First-principles data

CdCl2-type nickel dichloride, (0001)-plane biaxial strain: -2%; r²SCAN+rVV10; magnetic moment per atom 0.67 μB per atom
SnSiO4 (space group C2, No. 5), uniaxial strain ∥ [010]: +1.6%; GGA-PBEsol; elastic strain energy 0.339 meV per atom; stress along the uniaxial loading direction (positive for tension) 0.461 GPa
Li3SbTe4 (space group I-42m, No. 121); HSE06@PBE; theoretical smallest direct gap 1.496 eV
GeZrSi2O8 (space group I-4m2, No. 119); MACE-MPA-0 (machine-learned potential); formation energy per atom -2.59 eV/atom
strontium magnesium fluoride (space group Cmc21, No. 36), (001)-plane biaxial strain: +2%; GGA-PBE; theoretical smallest direct gap 6.679 eV
VZrSiGe (space group Pmm2, No. 25), (001)-plane biaxial strain: -2.4%; GGA-PBEsol; lattice parameter a 3.412 Å; unit cell dimension b 3.833 Å; cell parameter along the c axis 4.818 Å; mass per unit volume 6.401 g/cc; mean NN distance 2.597 Å; d_min(Ge–first shell) 2.584 Å
indium gallium aluminum antimonide InGaAl2Sb4 (space group P-4m2, No. 115), uniaxial strain ∥ [110]: -2%; PET-OMAD-S+D3(BJ) (machine-learned potential); elastic strain energy 1.551 meV per atom; stress along the uniaxial loading direction (positive for tension) -0.830 GPa
monoclinic potassium hexachlorostannate(IV), +2.4% biaxial strain in (010), no Poisson relaxation; GGA-PBEsol (remark: doubtful); hole eff. mass (directional harmonic avg.) 3.805 m_0
titanium molybdenum nitride TiMoN2 (space group P-6m2, No. 187), at a pressure of 3 GPa; PET-OMat-S (machine-learned potential) (remark: without LO-TO splitting); highest Γ-point phonon frequency 632 cm^-1
tungsten disulphide (space group P42/mnm, No. 136); GFN1-xTB (tight binding); electronic DOS in a window of about ±0.2 eV centered on the Fermi energy 0.284 states/eV per atom
Nb4Hf3C3N4 (space group Cm, No. 8); GGA-PBEsol; theoretical band gap E_g 0.00 eV
Sn2S3Se (space group P21/m), -1.5% biaxial strain in the (001) plane; PBE+D3(BJ); longest center-to-vertex distance in the Se coordination polyhedron 2.690 Å; (001) out-of-plane strain 1.360 %